First-principles data

formula  symmetry  case  theory  result
MoW3S2Se6  -  ultrathin sheet, +1.5% biaxial strain in its plane  PBE  mean distance to the nearest neighbour 2.490 Å; height between the outermost atoms 3.375 Å; shortest distance from Se to its first shell of neighbours 2.550 Å; longest distance from Se to its first shell of neighbours 2.571 Å
CaSn3O4  -  ultrathin sheet, +2% biaxial strain in its plane  PBE  mean distance to the nearest neighbour 2.200 Å; height between the outermost atoms 2.187 Å; shortest distance from O to its first shell of neighbours 2.129 Å; longest distance from O to its first shell of neighbours 2.361 Å
Pb7Bi4Se13  C2/m  +1% uniaxial strain along [100], other dimensions held  PBEsol  mean distance to the nearest neighbour 2.896 Å; shortest distance from Se to its first shell of neighbours 2.779 Å; longest distance from Se to its first shell of neighbours 3.613 Å
InGaSbCl  P3m1  on the lattice of InGaSbBr  rev-vdW-DF2  mean distance to the nearest neighbour 2.740 Å; mean distance from the Cl site to its 3 nearest neighbours 2.737 Å
MgZnO2  P-4m2  +5.4% shear strain between [100] and [001]  LDA  mean distance to the nearest neighbour 1.946 Å; shortest distance from O to its first shell of neighbours 1.940 Å; longest distance from O to its first shell of neighbours 1.962 Å
AgCu7O4  R-3m  -4.5% uniaxial strain along [1-100], other dimensions held  PBE  mean distance to the nearest neighbour 1.862 Å; shortest distance from O to its first shell of neighbours 1.809 Å; longest distance from O to its first shell of neighbours 1.878 Å
TaVSe2Te2  P-6m2  on the lattice of TaNbSe2Te2  PBE+D3(BJ)  mean distance to the nearest neighbour 2.659 Å; mean distance from the V site to its 6 nearest neighbours 2.542 Å
Sn2Ge3Si3  Cm  +1% uniaxial strain along [100], other dimensions held  PBE  mean distance to the nearest neighbour 2.491 Å; shortest distance from Ge to its first shell of neighbours 2.399 Å; longest distance from Ge to its first shell of neighbours 2.682 Å